B10 Na2 O17 Tl2 (C2/c) was studied in DFT-r2SCAN, where its bulk over shear modulus equals 1.12, its longitudinal sound speed equals 3.79 km/s, its transverse sound speed equals 2.42 km/s, its mean sound speed equals 2.66 km/s, its Debye temperature equals 346 K and its minimum lattice thermal conductivity equals 0.92 W/(m K).